Q: What does ωB97M-V//ωB97X-D3(BJ) give for the gas-phase dissociative ionization e⁻ + Te(tBu)Cl → TeCl⁺ + tBu + 2 e⁻ (remark: not checked against measurements)?
A: The thermochemical onset at 0 K is 10.94 eV.

Task: estimate the r²SCAN-D4//ωB97X-D3(BJ) result for the gas-phase dissociative ionization e⁻ + YEt2(NH2) → YEt2⁺ + NH2 + 2 e⁻ (remark: not checked against measurements).
Answer: thermochemical onset at 0 K 9.16 eV

Q: What does B2GP-PLYP-D3(BJ)//ωB97X-D3(BJ) give for the gas-phase dissociative electron attachment e⁻ + Nb(O)Et3 → NbEt3 + O⁻ (remark: not checked against measurements)?
A: The thermochemical onset at 0 K is 6.74 eV.

Q: What does r²SCAN-D4//ωB97X-D3(BJ) give for the gas-phase dissociative ionization e⁻ + PH(NEtMe)2 → PH(NEtMe)⁺ + NEtMe + 2 e⁻ (remark: not checked against measurements)?
A: The thermochemical onset at 0 K is 9.17 eV.

Q: What does B2GP-PLYP-D3(BJ)//ωB97X-D3(BJ) give for the gas-phase dissociative ionization e⁻ + SiH2(NMe2)2 → SiH2(NMe2) + NMe2⁺ (rearranged) + 2 e⁻ (remark: not checked against measurements)?
A: The thermochemical onset at 0 K is 9.66 eV.

Task: estimate the CCSD(T)//ωB97X-D3(BJ) result for the gas-phase dissociative electron attachment e⁻ + Mo(NtBu)Cl → MoCl + NtBu⁻ (remark: not checked against measurements; some of this molecule's thresholds have a large triples correction).
Answer: thermochemical onset at 0 K 4.66 eV

Q: What does B2GP-PLYP-D3(BJ)//ωB97X-D3(BJ) give for the gas-phase dissociative electron attachment e⁻ + YCl3(py) → YCl2(py)⁻ + Cl (py: pyridine) (remark: not checked against measurements)?
A: The thermochemical onset at 0 K is 3.30 eV.

Task: estimate the PBE0-D3(BJ)//ωB97X-D3(BJ) result for the gas-phase dissociative electron attachment e⁻ + Te(OH)(OtBu) → Te(OH)⁻ + OtBu (remark: not checked against measurements).
Answer: thermochemical onset at 0 K 0.59 eV